Simulation summary

compound & system & theory & remark & result \\
\hline
adlayer of cod on Al/Ir-terminated IrAl(110) & 1.79 nm² cell, cod: 1,5-cyclooctadiene & rev-vdW-DF2 & - & work function (0.6 per nm²) 4.41 eV; mean Bader charge per adsorbate (0.6 per nm²) -0.36 e; work function (1.1 per nm²) 3.85 eV; mean Bader charge per adsorbate (1.1 per nm²) -0.42 e; work function (1.7 per nm²) 3.69 eV; mean Bader charge per adsorbate (1.7 per nm²) -0.35 e \\
cluster of 2 Cu atoms on the bare (0001) surface of α-Al$_{2}$O$_{3}$ & lowest form found, unreacted with the surface & r2SCAN+rVV10 & this method missed its lab check; the flat form isn't level & binding energy per atom against isolated adatoms (positive if bound) 0.96 eV; energy to detach one atom as an isolated adatom 1.93 eV; energy per atom relative to the bulk metal 1.77 eV; binding energy per atom against free atoms (positive if bound) 2.37 eV \\
diamond (111) face with all top-layer carbon atoms singly terminated by hydrogen & band of the antisymmetric Si-C stretch of CH3 bonded to Si (mixed with the rock of CH3 bonded to Si; 2 modes per cell) at the reacting site after the step C-H* + SiMe3(NMe2) → C-SiMe3* + HNMe2, 0.9 nm² cell & r2SCAN+rVV10 & the product may have lower forms & harmonic wavenumber (intensity-weighted mean) 661 cm-1; harmonic wavenumber with D in place of H 553 cm-1 \\
bond-cleaving attack of HF, accompanied by AcOH, on the Si–N bond of the Si3N4 cluster model Si(NH$_{2}$)$_{3}$-NHSiH$_{3}$ in water & 3 further explicit waters, etchant at 1 mol/L, its parts already together, associative path & ωB97M-V/C-PCM//B3LYP-D4 & this method missed its lab check & Gibbs energy of the reactant complex relative to the separated reactants (25 °C) 0.6 kJ/mol; Gibbs energy of the first transition state relative to the separated reactants (Si-F forms, 25 °C) 14.1 kJ/mol; Gibbs energy of the first intermediate relative to the separated reactants (adduct, 25 °C) -43.3 kJ/mol; Gibbs energy of the second transition state relative to the separated reactants (H transfer, 25 °C) -25.4 kJ/mol; Gibbs energy of the second intermediate relative to the separated reactants (adduct, 25 °C) -33.9 kJ/mol; Gibbs energy of the third transition state relative to the separated reactants (Si-N breaks, 25 °C) -12.2 kJ/mol \\
bare Cu(100) & ordered monolayer of the phosphonic acid C8H19O3P (R-PO(OH)2 → RPO3H* + ½ H2, R = octyl), 5.26 molecules per nm², 2 per cell & rev-vdW-DF2 & not checked against measurements & work function of the uncoated surface 4.81 eV \\
Pca2_1 HfO$_{2}$ (001) slab in vacuum (6 cation layers) & polar axis c, 1×2 cell, with 2 × (OH⁻ added on the positive face and H⁺ added on the negative face), doped with 1 Al for Hf and 1 interstitial H per 52 Å² cell, dopants in the middle layers & r2SCAN on r2SCAN+rVV10 geometries & not checked against measurements & solution energy (taking up corundum and H2O and giving off monoclinic HfO2) 0.590 eV per Al \\
W(110) at zero adsorbate coverage & etch step SF6(g) → 3 F (each on 1 W) + SF3 (near the surface, with no covalent bond to it), where the SF3 is held as a cation (SF6 breaking its S-F bond), 1.13 nm² cell & r2SCAN+rVV10 & - & F-S distance at the transition state (a bond that the reaction breaks) 1.67 Å; lower bound on the transition state's imaginary frequency 319 cm-1 \\
splitting of the Si–N linkage of Si(OSiH$_{3}$)$_{2}$(NH$_{2}$)-NHSiH$_{3}$ (a molecular model of silicon oxynitride) by a molecule of HF in aqueous media & 3 further explicit waters, etchant at 1 mol/L, associative path & LC-ωPBE-D3(BJ)/SMD//B3LYP-D4 & this method missed its lab check & Gibbs energy of the reactant complex relative to the separated reactants (25 °C) 12.8 kJ/mol; Gibbs energy of the first transition state relative to the separated reactants (Si-F forms, 25 °C) 24.7 kJ/mol; Gibbs energy of the first intermediate relative to the separated reactants (adduct, 25 °C) -26.8 kJ/mol; Gibbs energy of the second transition state relative to the separated reactants (Si-O forms, 25 °C) 18.2 kJ/mol; Gibbs energy of the second intermediate relative to the separated reactants (adduct, 25 °C) 8.2 kJ/mol; Gibbs energy of the third transition state relative to the separated reactants (2 H transfers, 25 °C) 19.6 kJ/mol \\